Ni3Cu (space group Pmmn) by DFT-r2SCAN => net magnetic moment μ 0.46 Bohr magnetons per atom
In3Y4Fe2 (space group P2/m) by DFT (LDA) => net magnetic moment μ 0.29 Bohr magnetons per atom
Co₃NiCu₂ (space group #38) by DFT-PBEsol => net magnetic moment μ 0.93 Bohr magnetons per atom
CoCu5Pd3 (space group Imm2), at 20 GPa by DFT-r2SCAN (remark: doubtful: the run may have ended in a false, metastable or unconverged electronic or spin state) => net magnetic moment μ 0.26 Bohr magnetons per atom
HFeOSe (space group #6), -3% biaxial strain parallel to (010), zero out-of-plane strain by DFT-PBEsol => net magnetic moment μ 0.01 Bohr magnetons per atom
PtCuF4 (space group Immm) by DFT-PBEsol => net magnetic moment μ 0.07 Bohr magnetons per atom
Pt₂Re₂Se₅Te₃ (space group #156) by DFT (LDA) (remark: doubtful) => net magnetic moment μ 0.00 Bohr magnetons per atom
Mn₄NO (space group #109) by DFT-PBEsol (remark: not the ground state) => net magnetic moment μ 1.37 Bohr magnetons per atom
FeNi₉Cu₂ (space group #123) by DFT-PBEsol => net magnetic moment μ 0.63 Bohr magnetons per atom
Co3Pt2Pd5 (space group P4/mmm) by DFT-r2SCAN => net magnetic moment μ 0.84 Bohr magnetons per atom
Sr₂CuSeO₆ (space group #87), same cell size and shape as Sr₂CuTeO₆ by DFT-r2SCAN => net magnetic moment μ 0.10 Bohr magnetons per atom
ReF₆ (space group #148) by PBEsol+SOC => net magnetic moment μ 0.13 Bohr magnetons per atom
Fe₂AgAl₃ (space group #123) by DFT-PBEsol => net magnetic moment μ 0.13 Bohr magnetons per atom
Bi₂RuNiO₆ (space group #123) by DFT-PBEsol => net magnetic moment μ 0.25 Bohr magnetons per atom
La₆IrO₁₂ (space group #148), +3% (0001) biaxial strain by PBEsol+SOC => net magnetic moment μ 0.14 Bohr magnetons per atom
VW3S7Te (space group P3m1) by DFT-r2SCAN => net magnetic moment μ 0.08 Bohr magnetons per atom
FePt₂Ni (space group #123), +0.75% (001) biaxial strain by HISS => net magnetic moment μ 1.43 Bohr magnetons per atom
YMn₂SnSi (space group #107), +1% [110] uniaxial strain by DFT-PBEsol => net magnetic moment μ 0.00 Bohr magnetons per atom
Co₅GaC₂ (space group #71), +0.5% (001) biaxial strain by DFT-r2SCAN (remark: doubtful: it relaxed to a cell whose proportions differ from the given one's by over 8%) => net magnetic moment μ 0.00 Bohr magnetons per atom
BaCrSe3 (space group Pm-3m) by r²SCAN+SOC (remark: not the ground state) => net magnetic moment μ 0.57 Bohr magnetons per atom
CoNi12Au3 (space group P4/mmm), on the lattice of CoNi12Cu3 by DFT-PBEsol => net magnetic moment μ 0.50 Bohr magnetons per atom
CaMnF₆ (space group #225) by OFR2 => net magnetic moment μ 0.38 Bohr magnetons per atom
Sr₂FeTaO₆ (space group #123), +1% (001) biaxial strain by DFT-HSE06 => net magnetic moment μ 0.50 Bohr magnetons per atom
Mn3N (space group P6322), +1.6% biaxial strain in the (10-10) plane by DFT-PBEsol (remark: doubtful) => net magnetic moment μ 0.59 Bohr magnetons per atom